Formula  Space group  Case  Method  Remark  Surface energy σ [J/m^2]  experiment
W2Si3Ge  Amm2  (010) surface, 9.2 Å film  MACE-MPA-0 (machine-learned potential)  -  1.73  -
Ga3AsP2  Cmc21  (100) surface, film 5.8 angstroms in thickness  vdW-DF-cx  doubtful: it includes the strain energy of another functional's geometry  0.89  -
TiSi  Cmmm  (100) surface, film 5.5 angstroms in thickness  DFT (r2SCAN)  doubtful: it includes the strain energy of another functional's geometry  1.73  -
ordered Cd0.5Zn0.5O  Pmn21  (010) surface, film 18.3 angstroms in thickness  DFT (r2SCAN)  -  2.33  -
reidite (ZrSiO4)  I41/a  (001) surface, 10.5 Å film  DFT (PBEsol)  -  1.09  -
RuIrCo  Imm2  (100) surface, film 5.4 angstroms in thickness  MACE-MPA-0 (machine-learned potential)  -  2.61  -
Li2Zn  R3m  (11-20) surface, 10.0 Å film  PBE+D4  -  0.51  -
galena (PbS)  Fm-3m  (110) surface, film 4.2 angstroms in thickness  DFT (PBE)  -  0.17  -
chalcopyrite MgSiN2  I-42d  (110) surface, 14.7 Å film  MACE-MPA-0 (machine-learned potential)  -  2.26  -
TaW  Cmmm  (010) surface, film 9.2 angstroms in thickness  DFT (PBE)  -  2.70  -
ordered Sn0.5Si0.5O2  Pc  (010) surface, film 5.3 angstroms in thickness  MACE-MPA-0+D3(BJ) (machine-learned potential)  -  0.68  -
beta-SbO2  -  (001) surface, film 3.9 angstroms in thickness  r²SCAN+rVV10  -  1.21  -
ScCuSi  P-62m  (10-10) surface, 11.0 Å film  PET-OMAD-S (machine-learned potential)  -  1.94  -
alpha-Ti  P63/mmc  (0001) surface, film 6.8 angstroms in thickness  DFT (PBE)  doubtful: it includes the strain energy of another functional's geometry  2.03  Ti (P63/mmc): mean surface energy 1.7 J/m²
hcp Pd  P63/mmc  (10-10) surface, 18.8 Å film  SevenNet-l3i5 (machine-learned potential)  -  1.03  Pd (fcc, Fm-3m): mean surface energy 2.1 J/m²
w-BN  -  (10-10) surface, film 4.4 angstroms in thickness  PET-OMAD-S (machine-learned potential)  -  0.19  -
bcc Ta  -  (110) surface, film 11.6 angstroms in thickness  RPBE  doubtful: it includes the strain energy of another functional's geometry  2.30  Ta (bcc, Im-3m): mean surface energy 2.8 J/m²
CoNiSi2  P21  (001) surface, film 4.4 angstroms in thickness  PW91  doubtful: it includes the strain energy of another functional's geometry  1.40  -
ordered Sc0.5Al0.5N  P4/mmm  (110) surface, film 8.6 angstroms in thickness  DFT (PBEsol)  -  1.14  -
ordered HgS0.6Te0.4  R3m  (11-20) surface, film 6.6 angstroms in thickness  PET-OMat-S (machine-learned potential)  -  0.09  -
alpha-PbO2-type GeO2  -  (100) surface, film 8.8 angstroms in thickness  rigid-ion Morse (force field)  -  2.82  -
rock-salt TiN  Fm-3m  (001) surface, 10.5 Å film  DFT (PBE)  doubtful: it includes the strain energy of another functional's geometry  1.18  -
PtNiSi2  Pmc21  (110) surface, film 8.8 angstroms in thickness  DFT (r2SCAN)  -  1.43  -
L10 NiFe  P4/mmm  (101) surface, 10.3 Å film  MACE-MPA-0 (machine-learned potential)  -  2.27  -
B2 NiAl  Pm-3m  (110) surface, film 6.1 angstroms in thickness  SevenNet-0 (machine-learned potential)  -  1.19  -
LaCu2In  Fm-3m  (110) surface, film 7.2 angstroms in thickness  DFT (r2SCAN)  -  1.02  -
TaTiC2  P4/mmm  (110) surface, film 4.4 angstroms in thickness  DFT (PBEsol)  -  2.04  -
Ag  Fm-3m  (110) surface, 4.2 Å film  DFT (LDA)  -  1.39  Ag (Fm-3m): mean surface energy 1.13 J/m²
Ag2PdSn  Pmmn  (100) surface, film 9.3 angstroms in thickness  DFT (PBE)  doubtful: it includes the strain energy of another functional's geometry  0.54  -
cubic Li2S  -  (111) surface, film 6.6 angstroms in thickness  DFT (PBE)  -  0.33  -
ScAu2  I4/mmm  (001) surface, 8.8 Å film  WC  doubtful: it includes the strain energy of another functional's geometry  2.01  -
Pt2Al3  P-3m1  (0001) surface, film 15.7 angstroms in thickness  DFT (PBEsol)  doubtful: it includes the strain energy of another functional's geometry  1.63  -